Simulation summary

InP (indium phosphide) (F4̄3m), ordered Sb-for-P substitution (1 per 8 P sites), neutral In8P7Sb cell of symmetry F-43m, in shear on (111) along [11-2], other stresses relaxed by r2SCAN => bond distance r_In–Sb (bond with the largest elongation, shear strain 0%) 2.727 Å, bond distance r_In–Sb (bond with the largest elongation, shear strain 1.4%) 2.727 Å, bond distance r_In–Sb (bond with the largest elongation, shear strain 3.5%) 2.728 Å, bond distance r_In–Sb (bond with the largest elongation, shear strain 7%) 2.731 Å, bond distance r_In–Sb (bond with the largest elongation, shear strain 10.5%) 2.735 Å, bond distance r_In–Sb (bond with the largest elongation, shear strain 14%) 2.741 Å